rev-vdW-DF2 predicts that an ordered monolayer of the thiol C10H5F17S (R-SH → RS* + ½ H2, R = 1H,1H,2H,2H-perfluorodecyl) on bare NiAl(110) (2.47 molecules per nm², 2 per cell) (remark: not checked against measurements) has a monolayer formation energy per molecule from the uncoated substrate and the vapor (negative values favorable) of -1.76 eV, a reaction energy per unit area relative to the uncoated surface and gas-phase molecules (negative = favorable) of -4.3 eV/nm² and a work function of the bare surface of 4.89 eV.
ωB97M-V//ωB97X-D3(BJ) predicts that the gas-phase silylation NiCl2 + Si2Cl6 → Ni(SiCl3)Cl + SiCl4 has a triplet-path quantum tunneling correction factor (Eckart method, highest TS, T = 100 °C) of 1, a triplet-path quantum tunneling correction factor (Eckart method, highest TS, T = 200 °C) of 1, a triplet-path quantum tunneling correction factor (Eckart method, highest TS, T = 300 °C) of 1 and a triplet-path quantum tunneling correction factor (Eckart method, highest TS, T = 400 °C) of 1.
HSE06 ΔSCF on r²SCAN+rVV10 geometries gives a Si atom (in Cl2HO3Si; bonded to O and 2 Cl, and to O of the surface) of the adsorbed product of the step O-SiHCl2* + O3 → O-SiCl2(OOOH)* (earlier: SiHCl3 binds at O-H and loses Cl as HCl) on α-cristobalite SiO2(101) with 4.9 single silanols per nm² (coverage 0.61 per nm²) (remark: its lab check passed, but had no case like this; the product may have lower forms) an EB(Si 2p3/2) (adsorbate-free surface E_vac = 0, calibrated to one experimental line) of 109.25 eV and a Si 2p3/2 chemical shift referenced to the substrate's own Si 2p3/2 line of 0.56 eV.
PBEsol on HSE06 geometries gives Ba on Hf's site next to interstitial Li in monoclinic HfO2 [P21/c] (charge 0, spin 1/2, about C1 symmetry, nucleus: O with 1 O at 2.06 Å and 3 Hf at 2.13 to 2.30 Å, with the most spin) (remark: this charge is never the stable one) a ¹⁷O A_iso of -55.2 MHz, a ¹⁷O anisotropic hfi parameter (A∥ − a)/2 of -83.7 MHz, a CQ(¹⁷O) of -7.02 MHz and an integrated spin magnetization in the atom's Voronoi volume of 0.520 electrons.
ωB97M-V//r²SCAN+rVV10 gives aniline adsorbed on diamond(111), with one H on each top C atom (coverage 1.14 per nm², intact) (remark: not checked against measurements) an adsorbate binding energy Eb (more negative = stronger binding) of -0.64 eV.
RPBE//r²SCAN+rVV10 predicts that the reaction Ga(CH3)2* + H* → GaCH3* + CH4(g) (elimination from an adsorbed fragment; the group's CH3 leaves with the other site's H) at neighbouring atoms of two dimers in one row (Ge-Ga(CH3)2 and Ge-H) on otherwise hydrogen-covered, 2×1-reconstructed (001) surface of silicon (lateral cell size 2.36 nm²) (remark: not checked against measurements) has a barrier height ΔE‡ of 1.72 eV and a backward activation energy from the adsorbed product complex of 1.83 eV.
ωB97M-V/SMD//B3LYP-D4 gives the 2nd TS for Si-O cleavage with HF₂⁻(aq) as the etching species and the Si(OSiH₃)(OH)₂-OSiH₃ cluster standing in for SiO₂ (1 further explicit water, etchant at 1 mol/L, associative path; at this point: Si-O breaks and H transfer) a Wiberg bond order (WBO) of the silicon–oxygen bond to the leaving group of 0.35, a net atomic charge of the silicon centre from intrinsic atomic orbitals of 1.92 e and an IAO charge on the leaving O of -0.90 e.
RPBE//rev-vdW-DF2 gives the reaction Ru(C2H5)Cp(CO)2* → Ru(C2H5)(CO)2* + (Cp)* on Ru(10-15) precovered with 4.1 C2H5 per nm² (lateral cell area: 1.69 nm²) (remark: the barrier may be far too high, as the path may not begin at the reactant's lowest pose; the saddle has no imaginary mode on a rigid slab; DFT didn't follow the whole path; the reactant is unbound in this method, so this means little) an energy barrier for the surface reaction from the adsorbed initial state of 1.46 eV.
r²SCAN ΔSCF predicts that the Si_B-S_N associate in cubic BN [F4̄3m] (charge 0, atom: N with 2 B at 1.42 Å and 1 Si at 1.64 Å, 1.6 Å from the defect) (remark: such values missed their lab check) has a ΔBE(N 1s) vs. defect-free bulk of -2.79 eV, a N 1s initial-state CLS vs. defect-free bulk of -2.46 eV and a final-state relaxation contribution to the N 1s BE shift from the perfect-lattice value of -0.33 eV.
RPBE on r²SCAN geometries predicts that Pt on Zr's site in ZrC [Fm-3m] (rich limits set by the pure elements or spontaneous vacancies, ignoring other compounds) (remark: not checked against measurements) has a dissolution energy of Pt from bulk Pt (Zr-rich) of 3.92 eV and a dissolution energy of Pt from bulk Pt (C-rich) of 3.04 eV.
optB88-vdW//rev-vdW-DF2 gives OH* → H* + O* on O-precovered Ir(211) (9.1 O atoms/nm²) (lateral cell area: 1.09 nm²) (remark: the same calculation in rev-vdW-DF2 missed its lab check on clean surfaces' barriers; the layer rearranges into a lower form than its reference; the layer rearranges into a higher form than its reference, and a lower one may exist; the layer has a lower arrangement that the search missed; the search may have missed a lower arrangement of the layer) an activation energy of the reverse reaction from the separately adsorbed products of 0.62 eV.
HSE06-D3(BJ)//r²SCAN+rVV10 gives the reaction SiHCl2* → SiCl2* + H* (decomposition of an adsorbed fragment; the group's H moves to a surface Si atom that is three or more bonds from its site, and its Si atom bonds to a surface Si atom that is two bonds from its site) at the two atoms of one dimer (Si-SiHCl2 and Si-H) on otherwise clean Si(001)-2×1 (2.36 nm² cell) (remark: not checked against measurements; the reference surface relaxed to a lower form) a ΔrE of -0.82 eV.
HSE06 ΔSCF on r²SCAN geometries predicts that the Oᵢ-Ti_Zr associate in monoclinic ZrO₂ (charge -2, atom: Zr with 8 O at 2.07 to 2.40 Å, 2.1 Å from the defect) (remark: such values missed their lab check, which had only other elements) has a ΔBE(Zr 3d) vs. defect-free bulk of -0.61 eV.
harmonic transition-state theory on r²SCAN+rVV10//rev-vdW-DF2 predicts that the reaction SiH2I2* → SiHI2* + H* on Si-terminated Mo3Si(110) precovered with 5.9 I per nm² (1.35 nm² cell) (remark: the same calculation in rev-vdW-DF2 missed its lab check on clean surfaces' barriers; the layer rearranges into a higher form than its reference, and a lower one may exist) has a log₁₀ of the forward rate constant kf (s⁻¹) at 200 °C of 0.4, a log₁₀ of the forward rate constant kf (s⁻¹) at 300 °C of 2.4, a log₁₀ of the forward rate constant kf (s⁻¹) at 400 °C of 3.9 and a log10(k_rev/s⁻¹) at 300 °C, per site at unit coverages of 9.6.
r²SCAN ΔSCF on HSE06 geometries predicts that an O atom (bonded to 1 H at 0.99 Å and 2 In at 2.26 to 2.30 Å; bonded to the added H; 4.5 Å into the bixbyite In2O3 from the interface) at Mg on In's site with added H (charge 0; 3.8 Å into the bixbyite In2O3 from the interface) in a stack of non-crystalline Al₂O₃ on (001)-oriented In₂O₃ in the bixbyite structure (remark: atoms' shifts narrowly missed their lab check; one small model of the interface) has a core-level O 1s binding-energy shift (relative to the mean line inside the bixbyite In2O3 without the defect) of 1.53 eV.
optB88-vdW//rev-vdW-DF2 predicts that MoOCl₄ on Al-precovered Mo(110) (14.3 Al/nm²) (lateral cell area: 1.12 nm²) (remark: the same calculation in rev-vdW-DF2 missed its lab check on clean surfaces; it may split as it lands; an adsorbed state may be short-lived; the clean surface was searched harder than the layer) has an adsorption energy relative to that on the clean surface (positive = destabilized) of 1.69 eV.
r²SCAN on HSE06 geometries predicts that the Pt_Mg defect in MgO (charge 0, spin 1, about Oh symmetry, nucleus: O with 5 Mg at 2.02 to 2.12 Å and 1 Pt at 2.23 Å, 2.23 Å from the atom with the most spin, mean of 6 alike) has a CQ(¹⁷O) of -2.93 MHz and an integrated spin magnetization in the atom's Voronoi volume of 0.107 electrons.
LAK on r²SCAN geometries gives an O atom (bonded to 2 In and 2 Zn; 3.29 Å from the defect) at an O vacancy with one H 4.2 Å away (charge -1; as H on metal; the missing O was bonded to 1 In and 3 Zn; the metals nearest to the vacant site are Ga at 1.5 Å, In at 1.8 Å, Zn at 2.5 Å, Zn at 2.6 Å and Zn at 3.3 Å) in amorphous In-Ga-Zn-O (In:Ga:Zn = 1:1:4) (remark: such values missed their lab check; a learned potential made the glass; metals trap two of the electrons, and in HSE06 such forms are almost never as stable as charge +1) a C_Q(¹⁷O) of -2.12 MHz.
r²SCAN on r²SCAN+rVV10 geometries predicts that one Kr atom in vitreous LaAlO₃ (at one supercell's bottleneck, with a closest Kr–O contact of 2.56 Å and its centre 1.81 Å from the nearest atom of the empty host) (remark: not checked against measurements; a learned potential made the glass; bonds of the glass change; what the saddle joins is unconfirmed; the barrier is only a lower bound for its path; a lower path may be missing) has an activation energy for permeation, from the gas phase to the top of the easiest path through the glass of 3.64 eV and a diffusion barrier (highest point on the lowest-barrier path through the glass, relative to the lowest-energy site) of 2.24 eV.
HSE06 hybrid DFT predicts that C on O's site next to Sn on Ga's site in beta-Ga2O3 [C2/m] (charge 0, spin 1/2, on the Ga site with 6 O at a mean 2.00 Å and the O site with 3 Ga at a mean 1.87 Å, about Cs symmetry, nucleus: O with 3 Ga at 1.84 to 1.96 Å, 2.75 Å from the atom with the most spin) (remark: this charge is never the stable one) has a site-projected net spin of p character (PAW sphere) of 0.035 electrons.
r²SCAN ΔSCF on HSE06 geometries predicts that an O atom (bonded to 1 Ga at 1.83 Å, 1 Zn at 1.84 Å and 1 In at 2.16 Å; 3.7 Å from the defect's centre; 1.8 Å into the amorphous In3GaZn2O8 from the interface) at an In vacancy with added H (charge 0; 1.7 Å into the amorphous In3GaZn2O8 from the interface) in a stack of a-Al₂O₃/a-In₃GaZn₂O₈ stack (remark: atoms' shifts narrowly missed their lab check; one small model of the interface) has a defect-induced shift in the O 1s binding energy of the same atom of -0.16 eV.
r2SCAN meta-GGA gives the 36 Zn atoms in amorphous gallium-zinc oxide (1:1 Ga:Zn) (quenched, defect-free, sample ID 5) (remark: such values missed their lab check; a learned potential made the glass) a mean absolute C_Q(⁶⁷Zn) (all sites) of 23.5 MHz, a mean zinc-67 quadrupolar coupling magnitude C_Q for the 3 atoms with 3 oxygen nearest neighbours of 47.4 MHz, a mean zinc-67 quadrupolar coupling magnitude C_Q for the 26 atoms with 4 oxygen nearest neighbours of 21.1 MHz and a mean zinc-67 quadrupolar coupling magnitude C_Q for the 6 atoms with 5 oxygen nearest neighbours of 21.3 MHz.
r²SCAN+rVV10 gives an O dangling bond (backed by two Al) near the interface of amorphous Al2O3 on monolayer WSe2 (1.3 Å into the amorphous Al2O3 from interface 1, total charge 0, reaction: O-H → bare O + H on a nearby anion) (remark: one path at one site in one model; may include a change elsewhere in the stack; only H's modes are counted; not checked against measurements) a zero-point vibrational energy (ZPVE) correction to the forward barrier height, with H of -0.145 eV, a forward-barrier shift from zero-point motion with deuterium of -0.103 eV, a zero-point contribution to the barrier of the back reaction with hydrogen of -0.146 eV, a zero-point energy correction to the reverse barrier for deuterium of -0.103 eV, a ZPE correction to ΔE_rxn with ordinary hydrogen (protium) of 0.001 eV and a reaction ZPE change, products minus reactants, with D of 0.001 eV.
HSE06 on r²SCAN geometries gives a Zn atom (bonded to 3 O; to 4 O without the defect; 2.61 Å from the defect) at an O vacancy (charge 0; the missing O was bonded to 3 In and 1 Zn; nearest metals In at 2.1 Å, In at 2.1 Å, Zn at 2.6 Å, In at 2.9 Å and Zn at 3.7 Å) in amorphous In-Ga-Zn-O (In:Ga:Zn = 10:1:1) (remark: such values missed their lab check; a learned potential made the glass) a ⁶⁷Zn quadrupole coupling C_Q (eQV_zz/h) of 49.4 MHz.
G0W0@ωB97X-D3(BJ)//ωB97X-D3(BJ) predicts that gaseous SeH(NEt2) (name: (diethylamido)hydridoselenium) has a binding energy of occupied level 1, counted from the highest, with levels of like energy grouped of 8.9 eV, a binding energy of occupied level 2, counted from the highest, with levels of like energy grouped of 9.1 eV, a binding energy of occupied level 3, counted from the highest, with levels of like energy grouped of 11.5 eV, a binding energy of occupied level 4, counted from the highest, with levels of like energy grouped of 12.4 eV, a binding energy of occupied level 5, counted from the highest, with levels of like energy grouped of 12.5 eV and a binding energy of occupied level 6, counted from the highest, with levels of like energy grouped of 13.2 eV.
PBEsol ΔSCF on r²SCAN geometries predicts that Ga on As's site next to a vacancy of As in zinc-blende GaAs [F-43m] (charge -1, atom: Ga with 3 As at 2.39 to 2.40 Å, 2.9 Å from the defect) (remark: such values missed their lab check, which had only other elements; one k-point can split like atoms by about 0.3 eV; less sure, as charge may have moved towards the hole) has a ΔBE(Ga 2p) vs. defect-free bulk of 0.26 eV.
harmonic transition-state theory on r²SCAN+rVV10//rev-vdW-DF2 gives the dissociation of adsorbed RhF₆ into adsorbed RhF₅ and F on Zn-precovered Rh(111) (15.9 Zn atoms per nm²) (lateral cell area: 1.01 nm²) (remark: the same calculation in rev-vdW-DF2 missed its lab check on clean surfaces' barriers; it may split as it lands; the slab's lower magnetic state isn't used; may be too fast, as any rise to the separated fragments isn't counted; further bonds break past the saddle) a log₁₀ of the forward rate constant kf (s⁻¹) at 200 °C of 11.4, a log₁₀ of the forward rate constant kf (s⁻¹) at 300 °C of 11.8 and a log₁₀ of the forward rate constant kf (s⁻¹) at 400 °C of 12.0.
rev-vdW-DF2//r²SCAN+rVV10 predicts that the reaction N2H4(g) → NH2* + NH2* (dissociative adsorption; NH2 goes to the Al adatom and NH2 to the Al rest atom) at an adatom and the nearest rest atom (bare Al and bare Al) on clean Al-adatom AlN(0001)-(2×2) surface (lateral cell area of 1.00 nm²) (remark: not checked against measurements) has a reaction energy relative to the separated reactants of -4.70 eV.
PBEsol + Kubo-Greenwood predicts that random substitution of copper by tantalum in cubic Cu [Fm3̄m] (mean over directions with stationary atoms, 12.0 defects for every 100 sites of the host lattice) has an electrical resistivity in the T → 0 limit of 122 μΩ cm and a ρ_res/c (c = defect concentration) of 10 μΩ cm per % of sites.
HSE06 hybrid DFT gives a near-interface P–H complex (P on the Si site) in SiO₂/Si(001) (z = 7.8 Å into Si, with z = 0 at interface 1) (remark: one site in one model; the passivant doesn't stay bonded at the defect) a net spin polarization N↑ − N↓ in charge state 0 of 0.00 μ_B.
r²SCAN+rVV10 gives one NH3 molecule in vitreous TiSi₂O₆ (static geometry at the minimum-energy site of one simulation cell, centre 2.42 Å from the closest atom of the guest-free glass, closest contact H···O = 2.17 Å) (remark: a learned potential made the glass; bonds of the glass change) a net molecular charge (Bader) of 0.11 e, a maximum intramolecular bond length d_max of 1.024 Å, a Δr_max of the host atoms of 0.77 Å and a strain energy E_strain of the host glass of 0.63 eV.
TASK on r²SCAN geometries predicts that SnO2 (P42/mnm) with Mn on 4.17% of the Sn sites (1.1×10²¹ cm⁻³) (periodic array of neutral dopants, at the undoped r2SCAN lattice, no spin-orbit coupling) (remark: not checked against measurements) has an energy shift of the top of the valence band on doping, with the cores of the host atoms lined up of 0.076 eV, a Bloch character retained by the valence band edge of 96 %, a Mn contribution to the valence band maximum of 0.0 %, a valence-band-edge spin splitting ΔEv (minority − majority) of -0.007 eV, a doping-induced conduction band edge shift (aligned at the host cores) of 0.113 eV and an unfolded spectral weight of the conduction band minimum of 97 %.